Calculated properties

We ran harmonic transition-state theory on RPBE//rev-vdW-DF2 on the reaction Ti(CH3CH(CH3)O)4* → Ti(CH3CH(CH3)O)3(CH3C(CH3)O)* + H* on Si/Ti-terminated Ti5Si3(0001) (remark: the program warned about an electronic state) and found that its log10 of the forward rate constant in s⁻¹ at 200 °C is 3.2, its log10 of the forward rate constant in s⁻¹ at 300 °C is 4.8, its log10 of the forward rate constant in s⁻¹ at 400 °C is 6.0, its log10 of the reverse rate constant in s⁻¹ at 300 °C, per site at unit coverages is 5.4 and its base-10 logarithm of the reactive sticking coefficient at 300 °C is -10.1.
When a single Mn adatom on monolayer 1T-PtSe2 is calculated with HSE06+D3(BJ)//r2SCAN+rVV10 (remark: the same calculation in r2SCAN+rVV10 missed its lab check on metal adatoms; the adatom is metastable, as it's lower once it enters or rearranges the surface), the atomic adsorption energy with respect to the isolated atom (negative means binding) is -1.949 eV.
We ran DFT-PBEsol on randomly placed P atoms on Al sites in NiAl (Pm-3m) (11.8 per 100 lattice sites, or 24% of the Al sites) (remark: many defects may have changed form on relaxing; not fully relaxed) and found that its density is 6.18 g/cm^3 and its volumetric strain with respect to the ideal crystal with an equal number of sites (error bar of at least 0.5 percentage points) is -0.3 %.
When TaAl3 (I4/mmm) (D022 structure, in shear on (110) along [1-11], other stresses relaxed) is calculated with DFT (r2SCAN), the small-strain shear modulus is 105 GPa.
When a recoiling S atom in MoS2 (moly disulfide) (2H polytype, bonded to 3 Mo, 150-atom supercell at 0 K, r2SCAN+rVV10 lattice, recoil along [0.8 -1 0.2 -0.14], 60° off a bond direction, passing 1.4 Å from the S atom 2.8 Å ahead) is calculated with r2SCAN molecular dynamics, the maximum PKA displacement at a recoil energy of 6.91 eV is 1.64 Å, the maximum PKA displacement at a recoil energy of 8.29 eV is 2.90 Å, the maximum PKA displacement at a recoil energy of 9.95 eV is 3.37 Å, the maximum PKA displacement at a recoil energy of 11.9 eV is 3.83 Å, the maximum PKA displacement at a recoil energy of 13.1 eV is 5.89 Å and the maximum PKA displacement at a recoil energy of 14.3 eV is 5.80 Å.
We ran RPBE on r2SCAN geometries on vacancy-mediated migration of Mo in NbSi2 (niobium disilicide) (No. 180) (on the Nb sublattice, in a pair with one Nb vacancy) (remark: not checked against measurements; an upper bound; activation energies built on it missed their lab check) and found that its activation energy for migration in the [001] direction is 4.89 eV, its upper bound on the migration barrier for three-dimensional diffusion is 4.97 eV and its highest saddle-point energy for solute jumps, relative to the most stable solute–vacancy pair is 4.86 eV.
When HfO2 (Pca2₁) doped with Ti at 6.25% of the cation sublattice (film orientation (001), biaxial strain +2%, one Hf30Ti2O64 SQS, switching path: uniform, polar ↔ spacer layer swap) is calculated with DFT (r2SCAN) (remark: not checked against measurements), the ΔE between final and initial polarization states, E_final − E_initial, with dopants kept on their original sites is 0.0 meV per formula unit and the ½ΔP on switching, c-axis component is 39.8 μC/cm².
We ran rev-vdW-DF2 on the reaction SiH3CH3* → SiH2CH3* + H* on Si-terminated tetragonal MoSi2(112) precovered with 16.9 Si per nm² (1.24 nm² cell) (remark: the layer has a lower arrangement that the search missed; the surface itself rearranges; counts from the reactant's rearranged layer) and found that its Si-H bond length in the transition state (breaking bond) is 1.64 Å, its magnitude of the imaginary frequency at the transition state in the rigid-slab approximation is 248 1/cm, its transition-state net Bader charge of the adsorbate is -0.10 e and its ZPE correction to Ea,fwd is -0.07 eV.
We ran hybrid DFT (HSE06) on the Sb-N pair (Sb_Sn–N_O) in rutile tin(IV) oxide (charge +1, spin 1/2, about Cs symmetry, nucleus: O with 1 Sb at 2.00 Å and 2 Sn at 2.12 Å, 2.85 Å from the atom with the most spin, mean of 2 alike) and found that its ¹⁷O principal hyperfine coupling constant (smallest in magnitude) is 0.00 MHz, its principal component of A(¹⁷O) with the second-largest magnitude is 0.51 MHz, its largest-magnitude principal value of the ¹⁷O hyperfine tensor is -9.83 MHz and its core spin-polarisation contribution to A_iso(¹⁷O) is 2.30 MHz.
When rock salt Zn0.67Mg0.33O with Se on 4.17% of the anion sites (zero stress, one Zn32Mg16O46Se2 special quasirandom structure (SQS)) is calculated with DFT-PBEsol (remark: the same calculation in HSE06 missed its lab check), the theoretical band gap (counting any defect levels) is 1.33 eV.
We ran r2SCAN on r2SCAN+rVV10 geometries on a C atom (in C8H13Pt; bonded to H and 2 C; C-C 1.37 to 1.45 Å) of reacted Pt(MeCp)Me3 (split into C8H13Pt (on Ge and Si) and CH3 (on Si)) on Si0.5Ge0.5(100)-p(2×2) (clean, asymmetric-dimer model) (0.82 nm⁻² coverage) (remark: one random arrangement of the alloy; other products may be lower; less sure, as electrons probably drifted into a level that the hole pulls down) and found that its atoms-in-molecules (AIM) charge on C with the core vacancy present and its charge counted is -1.24 e and its increase in the adsorbate's Bader electron population with the core hole (an overestimate of the charge transfer) is 0.38.
When the etch step (*N)2(*NH)Si(NH2) + HF(g) → (*N)(*NH)SiF(NH2) + *NH (HF breaking the Si-N back bond (to *N)) on amorphous Si3N4 with 4.3 NH2 and 4.3 NH per nm² (at the Si that starts bonded to N at 1.71, N at 1.71, N at 1.81 and N at 1.85 Å, whose 1.85 Å bond breaks, 1.16 nm² cell) is calculated with r2SCAN+rVV10 (remark: this method missed its lab check on barriers; a higher saddle may lie on the way; its edge-sharing tetrahedra may be unusually reactive; one patch of a glass that a learned potential made; one site of one small amorphous model; the surface is metastable, as it has a lower form), the activation energy Ea with respect to the adsorbed reactant state is 1.26 eV, the relative TS energy (separated reactants = 0) is 0.32 eV, the reverse barrier height is 2.60 eV and the overall Ea (max. rise from any state to a later state) is 1.26 eV.